According to LDA, Ti3MoSi4 (Cmc2_1) has an average DOS within approximately ±0.4 eV of the Fermi level of 0.603 states/eV per atom.
According to r2SCAN, a hafnium-for-tungsten substitution (Hf_W) in WAs2 (C2/m) (1 out of 12) has an average DOS within approximately ±0.4 eV of the Fermi level of 0.383 states/eV per atom.
According to LDA, a neutral oxygen interstitial defect (O_i) in ordered CuIn1.5Ga0.5 (P-4m2) (24 atoms per supercell) has an average DOS within approximately ±0.4 eV of the Fermi level of 0.330 states/eV per atom.
According to r2SCAN, Ca2NiSn2 (C2/m) has an average DOS within approximately ±0.4 eV of the Fermi level of 0.505 states/eV per atom.
According to PBEsol, a neutral vacancy on the nitrogen sublattice (V_N) (site 1 of 3) in Zr4N3 (R3m) (28 atoms per supercell) has an average DOS within approximately ±0.4 eV of the Fermi level of 0.513 states/eV per atom.
According to optPBE-vdW, La2AsSe (C2/c) has an average DOS within approximately ±0.4 eV of the Fermi level of 0.468 states/eV per atom.
At the optB88-vdW level, a neutral vacancy on the silicon sublattice (V_Si) (site 3 of 7) in TaTi7Si7Ge (Pm) (32 atoms per supercell) shows an average DOS within approximately ±0.4 eV of the Fermi level of 0.648 states/eV per atom.
According to BEEF-vdW, an antimony-for-manganese substitution (Sb_Mn) in MnCo2Sn (Fm-3m) (1 out of 8) has an average DOS within approximately ±0.4 eV of the Fermi level of 0.371 states/eV per atom, a spin polarisation in the vicinity of the Fermi level of 47.45 %, a net spin magnetic moment per cell of 38.09 μ_B and a largest atomic spin magnetic moment of 3.284 μ_B.
At the HSE06 level, AgCu6 (I4/mmm) shows an average DOS within approximately ±0.4 eV of the Fermi level of 0.231 states/eV per atom.
At the PBEsol level, a beryllium-for-cobalt substitution (Be_Co) in L12 TaCo3 (1 out of 24) shows an average DOS within approximately ±0.4 eV of the Fermi level of 1.018 states/eV per atom.
According to LDA, Hf2Ta2TeS3Se4 (Cm) has an average DOS within approximately ±0.4 eV of the Fermi level of 0.408 states/eV per atom.
According to PBEsol, a neutral Al-on-Sc antisite in CaScPt2Al (I-4m2) (25-atom cell) has an average DOS within approximately ±0.4 eV of the Fermi level of 0.529 states/eV per atom.